Calculated properties

Crystal & Case & Functional & Length of the newly formed Si-F bond in the product [Å] \\
\hline
α-cristobalite SiO2(101) with 2.4 OSiMe3 and 2.4 OH per nm² & etch step (*O)Si(CH3)3 + COF2(g) → (*O)SiF(CH3)2 + CH3(COF)(g) (COF2 replacing CH3), 1.63 nm² cell & r2SCAN+rVV10 & 1.60 \\